DFT results

With GGA-PBEsol, we obtain for PdSiTe (F-43m) a Debye temperature ΘD from the average sound velocity of 179.3 K.

With HSE, we obtain for Ti₄RhAu₃ (I4/mmm) a minimum optical phonon frequency ω_min at the Γ point (imaginary modes negative) of 45.28 cm^-1.

Calculations on PtB (P4/nmm) with PBEsol+SOC yield a D(E) averaged from about 0.2 eV below to about 0.2 eV above EF of 0.417 states/eV per atom.

With rVV10, we obtain for Sn3S2Se2Te2 (P3m1) a single-crystal elastic constant C33 of 32.55 GPa, a single-crystal elastic constant C44 of 7.43 GPa and a Poisson's ratio νH in the Hill approximation of 0.338.

Calculations on MgPb₃Sn₂Te₆ (C2/m) with GGA-PBEsol yield a mh* (harmonic average over directions) of 0.127 m0.

Calculations on PdTl₂Br₆ (Fm-3m) with BLYP yield a minimum optical phonon frequency ω_min at the Γ point (imaginary modes negative) of -26.80 cm^-1.

With HSE, we obtain for Mo3Si4C7 (R3m) an atomic volume of 11.2 A^3/atom.

Calculations on Lu4SnC2Sb (P-6m2) with HSE yield a single-crystal elastic constant C33 of 196.5 GPa, a single-crystal elastic constant C44 of 61.83 GPa, a Poisson's ratio νH in the Hill approximation of 0.226, a polycrystalline longitudinal sound velocity of 4.270 km/s, an isotropic aggregate VS of 2.540 km/s and a Debye temperature ΘD from the average sound velocity of 305.4 K.

With optB86b-vdW, we obtain for Sc₂Se₃ (R-3c) an atomic volume of 24.0 A^3/atom.

Calculations on FeIr2Cd3 (P4/mmm) with BEEF-vdW (remark: not the ground state) yield a D(E) averaged from about 0.2 eV below to about 0.2 eV above EF of 0.716 states/eV per atom, a spin polarization around the Fermi energy of -54.62 % and a maximum local spin moment of 2.869 μB.

Calculations on Ga₃Al₄P₆Sb (R3m) with GFN1-xTB (tight binding) yield an atomic volume of 22.4 A^3/atom.

Calculations on CsHgBrI₂ (P2₁/m) with PET-MAD-S 1.6 (machine-learned potential) yield an E_form of -1.18 eV per atom.